{"compound": "ordered Hf0.5Zr0.5O2", "space_group": "Pc", "system": "substitutional antimony on the hafnium site, net spin 0 μB at charge -3 and 1 μB at charge -4, in a metastable form at charge -4", "method": "DFT-HSE06", "remark": "one charge is never the lowest (negative U); the same atoms are lower as another defect; from an extrapolated curve; such barriers missed their lab check, and real ones can be far lower", "classical capture barrier from the configuration-coordinate curves (electron capture at charge -3) [eV]": 0.34, "Marcus capture barrier (electron capture at charge -3) [eV]": 0.33}
{"compound": "rutile SnO2", "space_group": "P42/mnm", "system": "Y on Sn's site, net spin 1 μB at charge 0 and 0 μB at charge -1", "method": "DFT-HSE06", "remark": "such barriers missed their lab check, and real ones can be far lower", "classical capture barrier from the configuration-coordinate curves (electron capture at charge 0) [eV]": 0.19}
{"compound": "β-Ga2O3", "space_group": "C2/m", "system": "substitutional nitrogen on the oxygen site neighboring hydrogen at an interstitial site, on the O site with 3 Ga neighbours at a mean 1.87 Å, net spin 0 μB at charge +2 and 1 μB at charge +1, in a metastable form at charge +1", "method": "DFT-r2SCAN", "remark": "one charge is never the lowest (negative U); the pair isn't bound at some charges; the host also self-traps holes; such barriers missed their lab check, and real ones can be far lower", "classical capture barrier from the configuration-coordinate curves (hole capture at charge +1) [eV]": 0.56}
{"compound": "hexagonal GaN", "system": "substitutional indium on the gallium site neighboring a gallium vacancy, net spin 1 μB at charge -2 and 0 μB at charge -3", "method": "DFT-HSE06", "remark": "from an extrapolated curve; such barriers missed their lab check, and real ones can be far lower", "classical capture barrier from the configuration-coordinate curves (hole capture at charge -3) [eV]": 2.15}
{"compound": "Si2N2O", "space_group": "Cmc21", "system": "O on N's site, net spin 1 μB at charge 0 and 0 μB at charge -1, in a metastable form at charge -1", "method": "DFT-r2SCAN", "remark": "one charge is never the lowest (negative U); such barriers missed their lab check, and real ones can be far lower", "classical capture barrier from the configuration-coordinate curves (electron capture at charge 0) [eV]": 0.02, "Marcus capture barrier (electron capture at charge 0) [eV]": 0.02, "classical capture barrier from the configuration-coordinate curves (hole capture at charge -1) [eV]": 1.43, "Marcus capture barrier (hole capture at charge -1) [eV]": 1.03}
{"compound": "monoclinic HfO2", "space_group": "P2_1/c", "system": "substitutional titanium on the hafnium site neighboring hydrogen at an interstitial site, net spin 0 μB at charge +1 and 1 μB at charge 0, in a metastable form at charge +1", "method": "HISS", "remark": "the host also self-traps holes; such barriers missed their lab check, and real ones can be far lower", "classical capture barrier from the configuration-coordinate curves (hole capture at charge 0) [eV]": 1.42, "Marcus capture barrier (hole capture at charge 0) [eV]": 1.17}
{"compound": "4H-SiC", "system": "substitutional chlorine on the carbon site neighboring substitutional vanadium on the silicon site, on the quasi-cubic site of C and the quasi-cubic site of Si, net spin 3 μB at charge +1 and 2 μB at charge 0", "method": "HISS", "remark": "the spin is unsure; a lower electronic state was found; such barriers missed their lab check, and real ones can be far lower", "classical capture barrier from the configuration-coordinate curves (electron capture at charge +1) [eV]": 0.09, "Marcus capture barrier (electron capture at charge +1) [eV]": 0.01}
{"compound": "beta-Si3N4", "system": "substitutional technetium on the silicon site, net spin 1 μB at charge -2 and 0 μB at charge -3, in a metastable form at charge -2", "method": "HISS", "remark": "one charge is never the lowest (negative U); such barriers missed their lab check, and real ones can be far lower", "classical capture barrier from the configuration-coordinate curves (electron capture at charge -2) [eV]": 1.45, "Marcus capture barrier (electron capture at charge -2) [eV]": 1.22}
{"compound": "diamond-cubic Ge", "space_group": "Fd-3m", "system": "arsenic on a lattice site neighboring carbon on a lattice site, net spin 1 μB at charge 0 and 0 μB at charge -1", "method": "DFT-r2SCAN", "remark": "the pair isn't bound at some charges; from an extrapolated curve; such barriers missed their lab check, and real ones can be far lower", "classical capture barrier from the configuration-coordinate curves (hole capture at charge -1) [eV]": 0.23}
{"compound": "cubic BN", "system": "nitrogen on the boron site, net spin 0 μB at charge +2 and 1 μB at charge +1", "method": "HISS", "remark": "the carrier changes its orbital on the way; such barriers missed their lab check, and real ones can be far lower", "classical capture barrier from the configuration-coordinate curves (hole capture at charge +1) [eV]": 0.00}
{"compound": "zinc-blende InP", "space_group": "F-43m", "system": "substitutional molybdenum on the indium site, net spin 2 μB at charge +1 and 1 μB at charge 0", "method": "DD-r²SCAN", "remark": "such barriers missed their lab check, and real ones can be far lower", "classical capture barrier from the configuration-coordinate curves (electron capture at charge +1) [eV]": 0.14, "Marcus capture barrier (electron capture at charge +1) [eV]": 0.15}
{"compound": "wurtzite ZnO", "space_group": "P6_3mc", "system": "substitutional technetium on the zinc site, net spin 3 μB at charge +2 and 4 μB at charge +1, in a metastable form at charge +2", "method": "HISS", "remark": "the carrier changes its orbital on the way; such barriers missed their lab check, and real ones can be far lower", "classical capture barrier from the configuration-coordinate curves (electron capture at charge +2) [eV]": 0.00, "Marcus capture barrier (electron capture at charge +2) [eV]": 0.00, "Marcus capture barrier (hole capture at charge +1) [eV]": 0.13}
{"compound": "zinc-blende GaAs", "space_group": "F-43m", "system": "Ga on As's site, net spin 1 μB at charge -1 and 0 μB at charge -2", "method": "DD-r²SCAN", "remark": "from an extrapolated curve; such barriers missed their lab check, and real ones can be far lower", "classical capture barrier from the configuration-coordinate curves (hole capture at charge -2) [eV]": 0.71}
{"compound": "zircon-type HfSiO4", "system": "substitutional yttrium on the hafnium site, net spin 1 μB at charge 0 and 0 μB at charge -1", "method": "DD-r²SCAN", "remark": "the carrier changes its orbital on the way; from an extrapolated curve; such barriers missed their lab check, and real ones can be far lower", "classical capture barrier from the configuration-coordinate curves (hole capture at charge -1) [eV]": 0.04}
{"compound": "diamond cubic Si", "space_group": "Fd-3m", "system": "C on Si's site next to interstitial Cl, net spin 1 μB at charge 0 and 0 μB at charge -1, in a metastable form at charge 0", "method": "DD-r²SCAN", "remark": "it has rearranged away from the named sites; from an extrapolated curve; such barriers missed their lab check, and real ones can be far lower", "classical capture barrier from the configuration-coordinate curves (hole capture at charge -1) [eV]": 1.70}
{"compound": "rutile TiO2", "system": "substitutional copper on the titanium site, net spin 3 μB at charge 0 and 2 μB at charge -1", "method": "HISS", "remark": "the same atoms are lower as another defect; a real capture probably passes through an excited state; depends on the cell's size; from an extrapolated curve; such barriers missed their lab check, and real ones can be far lower", "classical capture barrier from the configuration-coordinate curves (electron capture at charge 0) [eV]": 1.68, "Marcus capture barrier (electron capture at charge 0) [eV]": 0.66}